Formula	Case	Theory	Remark	Result
decomposition of surface-bound RuO$_4$ to surface-bound RuO$_3$ and O on Ru(10$\bar{1}$5) already carrying 8.9 O adatoms per nm²	in-plane cell area 1.35 nm²	harmonic transition-state theory on RPBE//rev-vdW-DF2	the layer rearranges into a higher form than its reference, and a lower one may exist; the barrier may be too high, as the path starts above the reactants' lowest state; the search may have missed a lower arrangement of the layer; the saddle is mainly another motion than the bond's breaking; may be too fast, as any rise to the separated fragments isn't counted	log10(k$_f$/s⁻¹) at 200 °C 8.0; log10(k$_f$/s⁻¹) at 300 °C 8.9; log10(k$_f$/s⁻¹) at 400 °C 9.5
reaction Mo((CH3)3CN)2(N(CH3)2)2* → Mo((CH3)3CN)2(N(CH3)2)* + N(CH3)2* on Mo(321)	-	harmonic transition-state theory on rev-vdW-DF2	this method missed its lab check on barriers	log10(k$_f$/s⁻¹) at 200 °C 10.1; log10(k$_f$/s⁻¹) at 300 °C 10.4; log10(k$_f$/s⁻¹) at 400 °C 10.5; log₁₀(k_−1/s⁻¹), reverse step, per site with θ = 1 for each reacting adsorbate, T = 300 °C -12.9; log₁₀ of the surface reaction probability per collision from the gas phase at 300 °C 0.0